Computed values

rev-vdW-DF2 gives the reaction MoCl5* + SiI3* → MoCl4* + SiClI3* on the Si-terminated Mo3Si(110) surface (remark: this method puts whole depositions too far uphill) a reaction energy (each species adsorbed separately) of -0.20 eV.
RPBE//rev-vdW-DF2 predicts that scission of surface-bound CHNC into surface-bound HCN and a carbon adatom on Mo(111) (remark: not checked against measurements) has a reaction energy (each species adsorbed separately) of -0.36 eV.
RPBE//rev-vdW-DF2 gives SiBr2* → SiBr* + Br* on Si-terminated C54-TiSi2(111) (17.6 preadsorbed Si/nm²) (slab area 1.36 × 10⁻¹⁴ cm² per cell) (remark: not checked against measurements; the surface itself rearranges; the layer rearranges into a lower form than its reference; the layer has a lower arrangement that the search missed; the search may have missed a lower arrangement of the layer) a reaction energy (each species adsorbed separately) of -0.16 eV.
RPBE//rev-vdW-DF2 predicts that the dissociation of adsorbed OSiO into adsorbed SiO and O on Ru(10-15) (remark: not checked against measurements) has a reaction energy (each species adsorbed separately) of -0.29 eV.
rev-vdW-DF2 gives SiCl3OC(CH3)(CHC(CH3)(O))(a) fragmentation to SiCl2OC(CH3)(CHC(CH3)(O))(a) + Cl(a) on (110)-oriented CsCl-type RuSi with Ru and Si in the terminating layer (remark: not checked against measurements; a lower, chelated state may have been missed) a reaction energy (each species adsorbed separately) of -0.93 eV.
optB88-vdW//rev-vdW-DF2 predicts that iodine transfer from adsorbed Ta(NH)I to the N-terminated ε-TaN(10-11) surface to form adsorbed Ta(NH) (remark: this method puts whole depositions too far uphill) has a reaction energy (each species adsorbed separately) of 0.04 eV.
r2SCAN on r2SCAN+rVV10 geometries gives the reaction B-N + NH3 → B-NH2 + H-N of one molecule with one B-N bond in amorphous Si28B24N54C8H10 cell representing SiBCN with 8 at.% H (at one reaction site screened for a low transition-state energy, with a 1.46 Å bond, first shell of attacked B: 1 N and 2 C, of leaving N: 1 B and 2 Si at 98° and 130° from that bond) (remark: the same calculation in r2SCAN+rVV10 missed its lab check on reaction energies; the glass is a bond-switching model; this glass's gap and easiest reactions may be those of defects; the attacked bond doesn't fully break) a reaction energy (from the free gas and the empty glass, negative if favourable) of -0.40 eV.
optB88-vdW//rev-vdW-DF2 gives the reaction Al(iPr-amd)Cl* → AlCl* + iPr-amd* on Al-terminated θ-CuAl2(001) (iPr-amd: N,N'-diisopropylacetamidinate) (remark: this method puts whole depositions too far uphill) a reaction energy (each species adsorbed separately) of 0.41 eV.
rev-vdW-DF2 gives the reaction SiH3CH3* → SiH2CH3* + H* on Si-terminated ZrSi2(021) (axes c < a < b) (remark: not checked against measurements) a reaction energy (each species adsorbed separately) of -1.34 eV.
r2SCAN+rVV10//rev-vdW-DF2 gives the splitting of surface-bound C2H2 into 2 surface-bound CH fragments on iridium(111) with a pre-existing silicon coverage of 16.5 atoms per nm² (slab area 1.03 × 10⁻¹⁴ cm² per cell) (remark: not checked against measurements; the surface itself rearranges; the layer rearranges into a lower form than its reference; the layer has a lower arrangement that the search missed; the layer is metastable) a reaction energy (each species adsorbed separately) of -1.35 eV.
rev-vdW-DF2//r2SCAN+rVV10 gives the reaction N-H* + HfI4 → N-HfI3* + HI (first ligand exchange) on β-Si3N4 (0001) surface with NH2 and NH densities of 6.0 and 6.0 nm⁻², respectively (slab model with a 1.50 nm² lateral cell) (remark: not checked against measurements) a reaction energy (from the separated reactants to the separated products) of -0.14 eV, a reaction energy (from the separated reactants to the separated products, at the best site found) of -0.83 eV, a reaction energy (from the separated reactants to the adsorbed products, before desorption) of -0.77 eV and a desorption energy of the gaseous product of 0.64 eV.
r2SCAN+rVV10//rev-vdW-DF2 predicts that the reaction cyclo[CH(O)CH2CH2CHCHCH]* → chd* + O* on W(110) (chd: 1,3-cyclohexadiene) (remark: not checked against measurements) has a reaction energy (each species adsorbed separately) of -1.56 eV.
rev-vdW-DF2//r2SCAN+rVV10 predicts that the reaction [C4H9S]* + MoO2Cl2 → Cl* + [C4H9S]MoO2Cl at a full inhibitor layer of butanethiol (bound by BuSH + OH* → C4H9S* + H2O; 5.2 per nm²) on amorphous InGaZnO4 with 6.9 OH/nm² (1.16 nm² of surface per supercell) (remark: not checked against measurements; one patch of a glass that a learned potential made; the slab has a lower form) has a reaction energy (from the separated reactants to the adsorbed products) of -0.43 eV and a reaction energy (from the separated reactants to the separated products) of 0.22 eV.
r2SCAN+rVV10 predicts that the reaction N-H* + HfI4 → N-HfI3* + HI on AlN(0001) with θ(NH2) = 0.75 and θ(NH3) = 0.25 per top-layer Al atom (1.00 nm² of surface per supercell) (remark: not checked against measurements; the polar slab has an unscreened field) has a reaction energy (from the separated reactants to the separated products) of -1.10 eV.
RPBE//r2SCAN+rVV10 predicts that the reaction H* + H* → H2(g) (recombinative desorption) at two neighbouring rebonded atoms at a step's foot (Ge-H and Ge-H) on 2×1-reconstructed Si(001) with rebonded SB steps and no spectator adsorbates (slab model with a 4.73 nm² lateral cell) (remark: not checked against measurements; a structure isn't fully relaxed; the steps were kept buckled, though a level form with spins is lower in some methods) has a reaction energy (to the separated products) of 0.93 eV, a reaction energy (to the adsorbed products, before desorption) of 0.95 eV and a desorption energy of the gaseous product of -0.02 eV.
ωB97M-V//r2SCAN+rVV10 gives the reaction [C4H12NSi]* + Ru(dmbd)(CO)3 → [C4H12NSi]Ru(dmbd)(CO)2* + CO (Ru(dmbd)(CO)3 = tricarbonyl(2,3-dimethylbutadiene)ruthenium) at a full inhibitor layer of bis(dimethylamino)dimethylsilane (bound by SiMe2(NMe2)2 + H* → SiC4H12N* + C2H7N; 2.1 per nm²), less one molecule per cell, on amorphous SiO2 with 4.1 OH per nm² (1.45 nm² cell) (remark: not checked against measurements; one patch of a glass that a learned potential made; the reference layer relaxed to a lower form; the slab has a lower form) a reaction energy (from the separated reactants to the adsorbed products) of 0.51 eV and a reaction energy (from the separated reactants to the separated products) of 0.71 eV.
r2SCAN+rVV10//rev-vdW-DF2 gives CCCCC(a) → CCCC(a) + C(a), NbSi2(10-12), Si termination (remark: not checked against measurements) a reaction energy (each species adsorbed separately) of -0.55 eV.
rev-vdW-DF2//r2SCAN+rVV10 gives the reaction GeH3* → GeH2* + H* (decomposition of an adsorbed fragment; the group's H moves to a surface Si atom that is three or more bonds from its site, and its Ge atom bonds to a surface Si atom that is bonded to its site) at the two atoms of one dimer (Si-GeH3 and Si-H) on otherwise clean Si(001)-2×1 with in-plane strain ε∥ = −1.5% (slab model with a 2.29 nm² lateral cell) (remark: not checked against measurements; a bare dimer is flat rather than buckled in some state) a reaction energy (to the product, at the best site found) of -0.41 eV.
ωB97M-V//r2SCAN+rVV10 predicts that the reaction O-H* + HfCp2Cl2 → O-Hf(C5H5)2Cl* + HCl (HfCp2Cl2 = dichlorobis(cyclopentadienyl)hafnium) at a full inhibitor layer of butanethiol (bound by BuSH + OH* → C4H9S* + H2O; 3.3 per nm²), less one molecule per cell, on amorphous HfO2 with 6.7 OH per nm² (1.19 nm² cell) (remark: not checked against measurements; one patch of a glass that a learned potential made) has a reaction energy (from the separated reactants to the separated products) of -0.24 eV.
rev-vdW-DF2 on r2SCAN+rVV10 geometries predicts that the reaction Si-O + HF → Si-F + H-O of one molecule with one Si-O bond in Hf2Si2O5N2 glass (average of 3 typical bonds) (remark: the same calculation in r2SCAN+rVV10 missed its lab check on reaction energies; a learned potential made the glass; the search is unsure in glasses with a metal; many such bonds gave no path; at some sites the attacked bond doesn't fully break) has a reaction energy (from the free gas and the empty glass, negative if favourable) of -0.10 eV.
r2SCAN+rVV10//rev-vdW-DF2 gives the reaction SiClN(CH3)2* → SiN(CH3)2* + Cl* on Si-terminated PtSi(011) (axes b < a < c) (remark: not checked against measurements) a reaction energy (each species adsorbed separately) of -0.14 eV.
RPBE//rev-vdW-DF2 predicts that NO* → N* + O* on Si-terminated tetragonal WSi2(112) (remark: not checked against measurements; the surface itself rearranges) has a reaction energy (each species adsorbed separately) of -2.52 eV.
rev-vdW-DF2//r2SCAN+rVV10 gives the reaction [C2H5O]* + HfCl4 → Cl* + [C2H5O]HfCl3* at a full inhibitor layer of ethanol (bound by EtOH + OH* → C2H5O* + H2O; 4.5 per nm²) on hydroxylated (-111) surface of monoclinic ZrO2, with 4.5 bridging OH groups per nm² (1.33 nm² of surface per supercell) (remark: not checked against measurements; in the adsorbed product the ligand only bridges to the surface; other bonds change too) a reaction energy (from the separated reactants to the adsorbed products) of -2.10 eV.
r2SCAN+rVV10//rev-vdW-DF2 gives CH3NH* → CH3* + NH* on hex. MoSi2(10-11) (Si-term.) (remark: not checked against measurements) a reaction energy (each species adsorbed separately) of -0.37 eV.
rev-vdW-DF2 gives the reaction Rh(EtCp)(cod)* → Rh(EtCp)* + cod* on Rh(111) (cod: 1,5-cyclooctadiene) (remark: this method puts whole depositions too far uphill) a reaction energy (each species adsorbed separately) of -1.35 eV.
rev-vdW-DF2 gives the reaction AlCl* + H* → Al* + HCl* on Al-terminated γ-TiAl(110) (remark: this method puts whole depositions too far uphill) a reaction energy (each species adsorbed separately) of 2.49 eV.
r2SCAN+rVV10//rev-vdW-DF2 predicts that AlBr2Cl(ads) → AlBr2(ads) + Cl(ads) on Al3Sc(111) with mixed Al/Sc termination (remark: this method puts whole depositions too far uphill) has a reaction energy (each species adsorbed separately) of -0.15 eV.
HSE06-D3(BJ)//r2SCAN+rVV10 gives the reaction SiH2* → SiH* + H* (decomposition of an adsorbed fragment; the group's H moves to a surface Ge atom that is bonded to its site) bridging neighbouring atoms of two dimers in one row (Ge and Ge) on otherwise bare Ge(001)-(2×1) (slab model with a 2.56 nm² lateral cell) (remark: not checked against measurements) a reaction energy of 0.42 eV and a reaction energy (to the product, at the best site found) of -0.22 eV.
PBE0-D3(BJ) on r2SCAN+rVV10 geometries predicts that the reaction Ca-O + H2O → Ca-OH + H-O of one molecule with one Ca-O bond in CaMgSi2O6 glass (one typical site with d(Ca–O) = 2.27 Å, CN(attacked Ca) = 6 O, CN(leaving O) = 1 Si + 2 Ca, angles at O = 117° and 135° to this bond) (remark: the same calculation in r2SCAN+rVV10 missed its lab check on reaction energies; a learned potential made the glass; other bonds change too; the search is unsure in glasses with a metal; the attacked bond doesn't fully break) has a reaction energy (from the free gas and the empty glass, negative if favourable) of 0.54 eV.
optB88-vdW//rev-vdW-DF2 predicts that the reaction AlH2F* → AlH2* + F* on Al/Ir-terminated IrAl(110) (remark: this method puts whole depositions too far uphill; a bond is so stretched that an adsorbate may be little more than its pieces) has a reaction energy (each species adsorbed separately) of 1.24 eV.
rev-vdW-DF2//r2SCAN+rVV10 gives the reaction [I]* + Ru(EtCp)2 → EtCp* + [I]Ru(EtCp) (Ru(EtCp)2 = bis(ethylcyclopentadienyl)ruthenium) at a full inhibitor layer of iodoethane (bound by EtI → C2H5* + I*; 2.7 per nm²), less one molecule per cell, on bare Cu(111) slab (1.48 nm² of surface per supercell) (remark: not checked against measurements) a reaction energy (from the separated reactants to the separated products) of 2.58 eV.
rev-vdW-DF2 predicts that the reaction CH3OH* → CH2OH* + H* on Si-terminated CoSi2(111) (remark: not checked against measurements) has a reaction energy (each species adsorbed separately) of 0.17 eV.